## Pd4Cu5Au in P4/mmm, tetragonal
r²SCAN results
Au-site V_zz: -6.82 ×10²¹ V/m²
asymmetry parameter of the electric field gradient at Au: 0.00
magnitude of the Au quadrupole coupling constant: 90.1 MHz
highest zero-field quadrupole resonance frequency of the Au nuclei: 45.1 MHz